Task: estimate the RPBE//r²SCAN+rVV10 result for the reaction Cu(NH2)2* → Cu vacancy + Cu(NH2)2(g) at a top Cu atom (originally bonded to 4 Cl) on (001) CuCl2 surface (1.67 nm² surface cell) (remark: not checked against measurements; a lower magnetic state may exist; another spin state is close in energy; its electronic state is in doubt).
Answer: E_des of the etch product 1.83 eV

Task: estimate the rev-vdW-DF2//r²SCAN+rVV10 result for the reaction Pb(PMe3)* + 2 F* → Pb vacancy + PbF2(PMe3)(g) at a top Pb atom (originally bonded to 7 F) on beta-PbF2 (111) (1.35 nm² surface cell) (remark: not checked against measurements; the vacancy's form may be peculiar to r2SCAN+rVV10).
Answer: E_des of the etch product 3.06 eV

Q: What does r²SCAN+rVV10 give for the reaction Zr(acac)4* → Zr vacancy + Zr(acac)4(g) at a top Zr atom (originally bonded to 6 F) on amorphous ZrF4 (1.39 nm² surface cell) (remark: not checked against measurements; a state may be metastable; crowded by its periodic images; one site of one small amorphous model)?
A: The E_des of the etch product is 2.56 eV.

Q: What does r²SCAN+rVV10 give for the reaction Hf(HCOO)* + 3 F* → Hf vacancy + HfF3(HCOO)(g) at a top Hf atom (originally bonded to 6 F; already out on the surface, 6.3 Å from its lattice site) on F-covered monoclinic HfO2(-111), 18.3 F atoms/nm² (reconstructed surface, 1.31 nm² cell) (remark: not checked against measurements; includes a rearrangement of the surface; the surface has many rebuilt forms, and lower ones may exist; the surface is metastable, as it has a lower form)?
A: The E_des of the etch product is 3.23 eV.

Task: estimate the RPBE//r²SCAN+rVV10 result for the reaction La(C2H5)* + 2 Cl* → La vacancy + LaCl2(C2H5)(g) at a top La atom (originally bonded to 8 Cl) on LaCl3(10-10) (1.96 nm² cell) (remark: not checked against measurements).
Answer: E_des of the etch product 1.79 eV

Q: What does rev-vdW-DF2//r²SCAN+rVV10 give for the reaction Al(N2H4)* + 3 F* → Al vacancy + AlF3(N2H4)(g) at a top Al atom (originally bonded to 6 F) on α-AlF3(01-12) at its sixfold-coordinated site (1.92 nm² surface cell) (remark: not checked against measurements; a state may be metastable)?
A: The E_des of the etch product is 5.53 eV.

Task: estimate the RPBE//r²SCAN+rVV10 result for the reaction AlCl3(THF)2* + 3 H* (on O) → Al vacancy holding 3 H + AlCl3(THF)2(g) at a top Al atom (originally bonded to 3 O) on clean α-Al2O3(0001) surface (1.37 nm² surface cell) (remark: not checked against measurements; a state may be metastable; crowded by its periodic images).
Answer: E_des of the etch product 0.44 eV

Task: estimate the rev-vdW-DF2//r²SCAN+rVV10 result for the reaction Sc(py)2* + 3 F* → Sc vacancy + ScF3(py)2(g) (py = pyridine) at a top Sc atom (originally bonded to 6 F) on ScF3(100) at its sixfold site (1.62 nm² cell) (remark: not checked against measurements; a state may be metastable; includes a rearrangement of the surface; the vacancy's form may be peculiar to r2SCAN+rVV10).
Answer: E_des of the etch product 4.11 eV

Task: estimate the rev-vdW-DF2//r²SCAN+rVV10 result for the reaction Zr(NMe2)2* + 2 F* → Zr vacancy + ZrF2(NMe2)2(g) at a top Zr atom (originally bonded to 6 F) on β-ZrF4(-111) (1.80 nm² cell) (remark: not checked against measurements; a state may be metastable).
Answer: E_des of the etch product 2.24 eV

Task: estimate the ωB97M-V//r²SCAN+rVV10 result for the reaction In(tfac)3* → In vacancy + In(tfac)3(g) (tfac = trifluoroacetylacetonate) at a top In atom (originally bonded to 3 O and 3 F) on fluorinated (111) facet of bixbyite In2O3 carrying 3.4 F per square nanometre (1.78 nm² surface cell) (remark: not checked against measurements; a state may be metastable).
Answer: E_des of the etch product 3.27 eV

Task: estimate the HSE06-D3(BJ)//r²SCAN+rVV10 result for the reaction Ni(NMe2)* + Cl* → NiCl(NMe2)(g) at the added Ni atom (originally bonded to 4 Cl) on NiCl2(10-14) with one added NiCl2 unit (1.44 nm² cell) (remark: not checked against measurements).
Answer: E_des of the etch product 1.79 eV

Q: What does ωB97M-V//r²SCAN+rVV10 give for the reaction Ga(dmae)3* → Ga vacancy + Ga(dmae)3(g) (dmae = 2-dimethylaminoethoxide) at a top Ga atom (originally bonded to 3 F and 2 O) on (010) surface of fluorinated β-Ga2O3, 11.6 F atoms/nm² (1.37 nm² surface cell) (remark: not checked against measurements; a state may be metastable; crowded by its periodic images; the surface is metastable, as it has a lower form)?
A: The E_des of the etch product is 7.00 eV.